Calculated properties

We ran r2SCAN on MoSi2 (C11b), (112)[1-10] symmetric tilt GB, Ni on Si site (most open Si substitutional site, solute coverage 1/0.82 nm⁻²) (remark: not checked against measurements) and found that its E_seg vs. substitutional solute in bulk MoSi2 (E_seg < 0: segregation favored) is -0.47 eV.
When As occupying Si sites at the coincidence-lattice interface of tetragonal MoSi2(110) against Ta-terminated TaN(0001) (WC structure) (one impurity atom per 0.71 nm², near-coincidence match of 4:9 surface cells, in-plane rotation 0.1°, misfit accommodated by straining TaN 2.8% and 2.5%) is calculated with PBEsol (remark: not checked against measurements; an idealized interface, with no sites tried inside the TaN), the E_seg at the most stable segregation site, relative to a substitutional site in bulk MoSi2 (negative if bound) is -0.23 eV.
We ran PBEsol on S substituting for Mo at the coincidence interface of tetragonal MoSi2(110) with β-Si3N4(0001) (one solute atom per 0.53 nm², matched at 3:1 surface cells, rotated by 29.9°, Si3N4 strained by 3.1% and 2.8%) (remark: not checked against measurements; an idealized interface, with no sites tried inside the Si3N4) and found that its E_seg at the most stable segregation site, relative to a substitutional site in bulk MoSi2 (negative if bound) is -4.45 eV.
When S substituting for Si at the coincidence interface of tetragonal MoSi2(110) with two sheets of graphene (substituting on the most open Si site, one solute atom per 0.71 nm², matched at 4:13 surface cells, rotated by 13.9°, graphene strained by 2.1% and 1.8%) is calculated with r2SCAN+rVV10 (remark: not checked against measurements; an idealized interface, with no sites tried inside the graphene; the solute relaxes over 1 Å off that site), the E_seg vs. substitutional solute in bulk MoSi2 (E_seg < 0: segregation favored) is -2.00 eV.
We ran PBEsol on Si replacing Mo at the coincidence heterointerface of the tetragonal polymorph of MoSi2, (110) face, and the N-terminated (111) face of TiN (1 antisite/0.71 nm², 4:9 surface-cell match, twist angle 0.1°, strain in TiN of 0.9% and 0.6%) (remark: not checked against measurements; an idealized interface, with no sites tried inside the TiN; the antisite atom relaxes over 1 Å off that site) and found that its E_seg at the most stable segregation site, relative to a substitutional site in bulk MoSi2 (negative if bound) is -4.98 eV.
We ran r2SCAN on Mo substituting for Si at the coincidence interface of tetragonal MoSi2(110) with bcc Ta(110) (substituting on the most compressed Si site, one antisite atom per 1.06 nm², matched at 3:7 surface cells, rotated by 24.7°, Ta strained by 1.4% and -3.1%) (remark: not checked against measurements; an idealized interface, with no sites tried inside the Ta) and found that its E_seg vs. substitutional solute in bulk MoSi2 (E_seg < 0: segregation favored) is -0.72 eV.
When C substituting for Si at the coincidence interface of tetragonal MoSi2(110) with Si-terminated 3C-SiC(111) (one solute atom per 0.71 nm², matched at 4:9 surface cells, rotated by 0.1°, SiC strained by -2% and -2.3%) is calculated with r2SCAN (remark: not checked against measurements; an idealized interface, with no sites tried inside the SiC; a lower, rearranged form isn't counted; the solute relaxes over 1 Å off that site), the E_seg at the most stable segregation site, relative to a substitutional site in bulk MoSi2 (negative if bound) is -1.95 eV.
When S substituting for Mo at the coincidence interface of tetragonal MoSi2(110) with Ti(0001) (substituting for Mo 0.6 Å from the interface plane, towards the Ti, one solute atom per 0.71 nm², matched at 4:9 surface cells, rotated by 0.1°, Ti strained by 2.8% and 2.5%) is calculated with r2SCAN (remark: not checked against measurements; an idealized interface, with no sites tried inside the Ti; the solute relaxes over 1 Å off that site), the E_seg vs. substitutional solute in bulk MoSi2 (E_seg < 0: segregation favored) is -3.67 eV.